Computed values

Task: estimate the LAK on r2SCAN geometries result for an In atom (bonded to 5 O at 2.05 to 2.42 Å) in low-density amorphous InGaZnO₄ (4.75 g/cm³) (no defects, quench #7) (remark: such values missed their lab check, which had only other elements; a learned potential made the glass).
Answer: C_Q(¹¹⁵In) 420 MHz